DFT results

Q: What does r2SCAN give for Mn2Ti3V (P4/mmm)?
A: The electric field gradient Vzz at V is 2.73 ×10²¹ V/m², the asymmetry parameter η of the V EFG tensor is 0.31, the magnitude of the V quadrupole coupling constant is 3.44 MHz, the max. NQR freq. (V) is 0.729 MHz, the electric field gradient Vzz at Mn is -1.58 ×10²¹ V/m² and the asymmetry parameter η of the Mn EFG tensor is 0.07.